DFT results

H at the coincidence interface of Rh(111) with O-terminated α-quartz SiO2(0001), one solute atom per 0.81 nm², matched at 13:4 surface cells, rotated by 13.9°, SiO2 strained by -1.5% and -1.5%; r2SCAN (remark: not checked against measurements; an idealized interface, with no sites tried inside the SiO2); ΔE_seg for the lowest-energy segregation site, bulk Rh interstitial reference (negative = attractive) -1.46 eV